First-principles data

The reaction Hf* + WF6(g) → [1 W in Hf's place, with 2 F adsorbed]* + HfF4(g) at a top Hf atom (originally bonded to 5 O) on bare amorphous HfO2 (1.19 nm² cell) was studied in rev-vdW-DF2//r²SCAN+rVV10 (remark: not checked against measurements; one patch of a glass that a learned potential made), where its reaction energy ΔE of the surface conversion equals -2.58 eV.
Within HSE06-D3(BJ)//r²SCAN+rVV10, the reaction Ti* + TaCl5(g) → [1 Ta in Ti's place, with 1 Cl adsorbed]* + TiCl4(g) at a top Ti atom (originally bonded to 5 O) on bare rutile TiO2(110) (1.15 nm² cell) (remark: not checked against measurements; sensitive to the slab's thickness) is found to have a reaction energy ΔE of the surface conversion of -1.12 eV.